compound & space group & theory & result \\
\hline
Au₃Pd & P6̄m2, hexagonal & DFT (PBEsol) & D(E) averaged from about 0.2 eV below to about 0.2 eV above EF 0.414 states/eV per atom; mean Fermi velocity ⟨vF⟩ 8.134 10⁵ m/s; G_Hill 36.92 GPa; aggregate Young's modulus Y (VRH) 103.7 GPa; elastic modulus C11 251.9 GPa; elastic modulus C12 172.7 GPa \\
PbFeZr2O6 & P4/mmm & DFT (PBEsol) & D(E) averaged from about 0.2 eV below to about 0.2 eV above EF 0.386 states/eV per atom; DOS spin polarization near EF -100 %; maximum atom-resolved spin moment 3.634 Bohr magnetons \\